## ScInN<sub>2</sub> (R-3m), (11-20) facet, 8.1 Å film
GGA-PBEsol results
surface energy γ: 2.24 J/m^2

## yttrium orthoaluminate (R-3c), (11-20) facet, 5.3 Å film
MACE-MPA-0 (machine-learned potential) results
surface energy γ: 1.03 J/m^2

## HfMoN<sub>2</sub>O<sub>2</sub> (C2/m), (110) facet, 11.2 Å film
GGA-PBEsol results
remark: doubtful: the cells may differ in a second way, such as a distortion that only some of them made, so their differences needn't come from the stated change
surface energy γ: 0.58 J/m^2

## PdAg<sub>3</sub> (P-6m2), (11-20) facet, 5.6 Å film
GGA-PBE results
remark: doubtful: it includes the strain energy of another functional's geometry
surface energy γ: 1.15 J/m^2

## Sr2ZrTiO6 (I4/m), (100) surface, 11.4 Å film
SevenNet-0 (machine-learned potential) results
surface energy γ: 0.91 J/m^2

## PdCoO<sub>2</sub> delafossite, (11-20) facet, 8.4 Å film
LDA results
surface energy γ: 2.03 J/m^2

## ZrO2 (Pca21), (010) surface, 5.1 Å film
GGA-PBE results
surface energy γ: 1.37 J/m^2
lab value: ZrO2 (monoclinic, P21/c): mean surface energy 1.9 J/m² (surface enthalpy, derived from calorimetric data)

## rhombohedral indium(III) oxide, (0001) facet, 7.4 Å film
SevenNet-0+D3(BJ) (machine-learned potential) results
surface energy γ: 1.23 J/m^2

## Ag2Cu2Al (I4mm), (110) surface, 8.4 Å film
PET-OMAD-S (machine-learned potential) results
surface energy γ: 1.20 J/m^2

## TaVO5 (P21/m), (001) surface, 12.4 Å film
PBEsol+U results
surface energy γ: 0.77 J/m^2

## Sc<sub>2</sub>InAl<sub>3</sub>N<sub>6</sub> (P31m), (10-10) facet, 14.8 Å film
GGA-PBE results
remark: doubtful: it includes the strain energy of another functional's geometry
surface energy γ: 1.28 J/m^2

## NbSiC<sub>2</sub> (P6<sub>3</sub>mc), (10-10) facet, 8.3 Å film
r2SCAN+rVV10 results
remark: doubtful: it includes the strain energy of another functional's geometry
surface energy γ: 1.84 J/m^2